Task: estimate the r²SCAN result for Ca3 Rh3 Zn8 (Immm, orthorhombic).
Answer: ε_1 at 633 nm -10 and imaginary part of the dielectric function at 633 nm 18

Task: estimate the r²SCAN+rVV10 result for Ag1 Bi1 Cs2 (Cmcm, orthorhombic).
Answer: average Bader volume per Cs atom 41.9 Å³, average Bader volume per Ag atom 35.0 Å³ and average Bader volume per Bi atom 51.5 Å³

Task: estimate the r²SCAN result for FeTeS (Pmn21).
Answer: a-axis electron effective mass 0.58 m0, electron mass parallel to the c-axis 0.70 m0 and electron mass parallel to the b-axis 1.7 m0

Q: What does r²SCAN give for Ag2 Ca1 Mg4 (P4_2/mnm, tetragonal)?
A: The bare plasma frequency ω_pl is 5.50 eV, the r.m.s. Fermi speed is 8.32 ×10⁵ m/s, the ρ_0 × λ is 14.2 ×10⁻¹⁶ Ω m², the lowest free-carrier plasma energy is 5.30 eV, the ħω_p (max) is 5.87 eV and the best-axis ρλ is 12.5 ×10⁻¹⁶ Ω m².

Q: What does r²SCAN give for As1 In1 O4 (I4_1/a, tetragonal)?
A: The cell volume per atom is 10.9 Å3/atom.

Q: What does r²SCAN give for Fe2 Ge1 Ru1 (Pmmm, orthorhombic)?
A: The ΔE_f is -0.07 eV atom⁻¹.

Q: What does r²SCAN give for Cl1 O8 Pa1 S2 (P-3m1, trigonal)?
A: The energy spacing of the two uppermost valence bands is 0.19 eV.

Q: What does r²SCAN give for Au3 In1 Sb1 (Cmcm, orthorhombic)?
A: The Fermi-level DOS projected onto Au 5d orbitals (per eV per Au atom) is 0.078, the Fermi-level DOS projected onto In 5s orbitals (per eV per In atom) is 0.11, the Fermi-level DOS projected onto In 5p orbitals (per eV per In atom) is 0.31, the Fermi-level DOS projected onto Sb 5s orbitals (per eV per Sb atom) is 0.050 and the Fermi-level DOS projected onto Sb 5p orbitals (per eV per Sb atom) is 0.46.